Calculated properties

The (Ba_W + W_Ba) defect complex in Ba3O9W2 [R-3m] (charge: 0) was studied in r2SCAN (remark: ends as another defect, in which an exchanged atom lies far from the site that it was given), where its formation energy of a pair of neighbouring anti-site defects equals 6.78 eV.